Cr2Mo2FeCoB4 (P2/m)
functional: DFT-PBEsol
remark: doubtful: it includes the strain energy of another functional's geometry
energy of mixing from Mo4FeCoB4 and Cr4FeCoB4 in the P4/m structure: 29.80 meV/atom